| Formula | Space group | Case | Theory | Remark | Result |
|---|---|---|---|---|---|
| ordered In<sub>0.5</sub>Ga<sub>0.5</sub>As<sub>0.75</sub>Sb<sub>0.25</sub> | P3m1 | - | optB88-vdW | - | atomic volume 29 A^3/atom |
| AuIn2 | Fm-3m | - | SOGGA11 | without LO-TO splitting | highest Γ-point phonon frequency 122 cm^-1 |
| Ag<sub>3</sub>CuAl<sub>2</sub> | Pm | - | DFT-PBEsol | - | electronic DOS in a window of about ±0.2 eV centered on the Fermi energy 0.249 states/eV per atom; directionally averaged bare plasma frequency 7.473 eV; (ρλ)_avg over directions 10.44 10⁻¹⁶ Ω m² |
| Sc<sub>3</sub>AlN | P6<sub>3</sub>/mmc | - | rev-vdW-DF2 | - | atomic volume 18 A^3/atom |
| PSCl | P3m1 | - | rev-vdW-DF2 | without LO-TO splitting | highest Γ-point phonon frequency 431 cm^-1 |
| HfNb<sub>2</sub>C<sub>2</sub>N | P3m1 | - | TPSS | - | electronic DOS in a window of about ±0.2 eV centered on the Fermi energy 0.313 states/eV per atom |
| Cu2MgSiSeSTe2 | Cm | - | DFT-PBEsol | - | compression modulus 61 GPa |
| Cu3Au-type Ni<sub>3</sub>In | - | - | DFT-r2SCAN | - | atomic volume 13 A^3/atom |
| GaAlB2P4 | Pm | - | DFT-HSE06 | - | atomic volume 16 A^3/atom |
| Ta<sub>2</sub>Fe | P-3m1 | at p = 2.5 GPa | DFT-PBEsol | - | lowest Γ-point phonon frequency excluding acoustic modes (imaginary reported as negative) 129.9 cm^-1 |
| MgCuPdZn | F-43m | - | DFT-PBEsol | - | atomic volume 14 A^3/atom |
| TiAuAl | F-43m | - | DFT-PBEsol | - | lowest Γ-point phonon frequency excluding acoustic modes (imaginary reported as negative) 227.8 cm^-1; optical anisotropy Δn (n<sub>e</sub> − n<sub>o</sub>) 0.000 |